Simulation summary

langasite-type STGS
functional: DFT-r2SCAN
Si 3p PDOS per atom integrated over occupied states: 0.9
occupied Si 3p band center relative to the valence band maximum: -3.48 eV
O 2p PDOS per atom integrated over occupied states: 5.1
occupied O 2p band center relative to the valence band maximum: -1.90 eV

Pt9Mg2Y (space group P4/mmm, tetragonal)
functional: DFT-r2SCAN
Y 4d PDOS per atom integrated over occupied states: 2.3
centroid of the occupied Y 4d PDOS (EF = 0): -3.41 eV
Pt 5d PDOS per atom integrated over occupied states: 9.0
centroid of the occupied Pt 5d PDOS (EF = 0): -3.21 eV

Rh6MnSc5 (space group Immm, orthorhombic)
functional: DFT-r2SCAN
Sc 3d PDOS per atom integrated over occupied states: 1.8
centroid of the occupied Sc 3d PDOS (EF = 0): -2.68 eV
Mn 3d PDOS per atom integrated over occupied states: 5.4
centroid of the occupied Mn 3d PDOS (EF = 0): -3.12 eV
Rh 4d PDOS per atom integrated over occupied states: 8.4
centroid of the occupied Rh 4d PDOS (EF = 0): -2.78 eV

Ag2Mg9La3 (space group Immm, orthorhombic)
functional: DFT-r2SCAN
La 5d PDOS per atom integrated over occupied states: 2.9
centroid of the occupied La 5d PDOS (EF = 0): -1.29 eV
La 4f PDOS per atom integrated over occupied states: 0.1
centroid of the occupied La 4f PDOS (EF = 0): -0.82 eV
Ag 4d PDOS per atom integrated over occupied states: 9.8
centroid of the occupied Ag 4d PDOS (EF = 0): -5.17 eV

Am2MnCuO6 (space group P21/c, monoclinic)
functional: r2SCAN+U
Cu 3d PDOS per atom integrated over occupied states: 9.3
centroid of the occupied Cu 3d PDOS (EF = 0): -4.09 eV
Mn 3d PDOS per atom integrated over occupied states: 4.8
centroid of the occupied Mn 3d PDOS (EF = 0): -5.05 eV
Am 6d PDOS per atom integrated over occupied states: 1.2
centroid of the occupied Am 6d PDOS (EF = 0): -4.69 eV

C22H27Cl2NPb (space group C2, monoclinic)
functional: r2SCAN+rVV10
Pb 6p PDOS per atom integrated over occupied states: 1.5
occupied Pb 6p band center relative to the valence band maximum: -1.66 eV
C 2p PDOS per atom integrated over occupied states: 3.0
occupied C 2p band center relative to the valence band maximum: -3.99 eV
Cl 3p PDOS per atom integrated over occupied states: 5.6
occupied Cl 3p band center relative to the valence band maximum: -0.64 eV

OsHo3 (space group Pnma, orthorhombic)
functional: DFT-r2SCAN
Ho 5d PDOS per atom integrated over occupied states: 2.0
centroid of the occupied Ho 5d PDOS (EF = 0): -1.85 eV
Os 5d PDOS per atom integrated over occupied states: 7.2
centroid of the occupied Os 5d PDOS (EF = 0): -2.19 eV

Pd9Cr2Mo (space group P4/mmm, tetragonal)
functional: DFT-r2SCAN
Mo 4d PDOS per atom integrated over occupied states: 5.0
centroid of the occupied Mo 4d PDOS (EF = 0): -3.06 eV
Cr 3d PDOS per atom integrated over occupied states: 4.8
centroid of the occupied Cr 3d PDOS (EF = 0): -1.78 eV
Pd 4d PDOS per atom integrated over occupied states: 9.3
centroid of the occupied Pd 4d PDOS (EF = 0): -3.01 eV

MnHfB4 (space group Pbam, orthorhombic)
functional: DFT-r2SCAN
Hf 5d PDOS per atom integrated over occupied states: 2.9
centroid of the occupied Hf 5d PDOS (EF = 0): -4.55 eV
Mn 3d PDOS per atom integrated over occupied states: 5.8
centroid of the occupied Mn 3d PDOS (EF = 0): -2.70 eV
B 2p PDOS per atom integrated over occupied states: 2.6
centroid of the occupied B 2p PDOS (EF = 0): -5.65 eV

FeAs4F18 (space group P21/c, monoclinic)
functional: r2SCAN+U+rVV10
Fe 3d PDOS per atom integrated over occupied states: 6.1
occupied Fe 3d band center relative to the valence band maximum: -3.23 eV
As 4s PDOS per atom integrated over occupied states: 1.1
occupied As 4s band center relative to the valence band maximum: -8.80 eV
As 4p PDOS per atom integrated over occupied states: 1.1
occupied As 4p band center relative to the valence band maximum: -6.26 eV

magnesium indium telluride (MgIn2Te4) (space group I-42m, tetragonal)
functional: r2SCAN+rVV10
In 5s PDOS per atom integrated over occupied states: 1.1
occupied In 5s band center relative to the valence band maximum: -5.80 eV
In 5p PDOS per atom integrated over occupied states: 1.7
Te 5s PDOS per atom integrated over occupied states: 1.8
occupied Te 5s band center relative to the valence band maximum: -10.57 eV
Te 5p PDOS per atom integrated over occupied states: 4.6

Ga3Mn4V (space group P4/mmm, tetragonal)
functional: DFT-r2SCAN
V 3d PDOS per atom integrated over occupied states: 3.9
centroid of the occupied V 3d PDOS (EF = 0): -2.09 eV
Mn 3d PDOS per atom integrated over occupied states: 5.7
centroid of the occupied Mn 3d PDOS (EF = 0): -2.99 eV
Ga 4s PDOS per atom integrated over occupied states: 1.2
centroid of the occupied Ga 4s PDOS (EF = 0): -7.44 eV